1. (100)-oriented melilite-type La2Si3N4O3 surface, 7.8 Å film: MACE-MPA-0+D3(BJ) (machine-learned potential) surface energy 2.34 J/m²
2. (100)-oriented IrPd2NiGe2 surface (P4/nmm), 5.6 Å film: PET-OMat-S (machine-learned potential) surface energy 1.31 J/m²
3. MnS (manganese sulfide) (Fm-3m), (110) surface plane, 10.1 Å film: DFT (LDA) surface energy 0.97 J/m²
4. (001)-oriented Mg2ZnSi2 surface (P2/c), 16.7 Å film: PET-OMAD-S (machine-learned potential) surface energy 0.83 J/m²
5. NiAs-type CrTe (P63/mmc), (10-10) surface, 14.3 Å film: MACE-MPA-0 (machine-learned potential) surface energy 0.46 J/m²
6. (001)-oriented face-centered cubic cobalt surface, 8.8 Å film: DFT-PBE surface energy 2.51 J/m²; vs experiment: Co (Fm-3m): mean surface energy 1.95 J/m² (solid-vapour, near melting point)
7. (100)-oriented TiTaGe2Si2 surface (C2), 6.4 Å film: PET-OMAD-S (machine-learned potential) surface energy 1.91 J/m²
8. (110)-oriented half-Heusler ScNiSb surface (F-43m), 19.2 Å film: SevenNet-l3i5 (machine-learned potential) surface energy 1.23 J/m²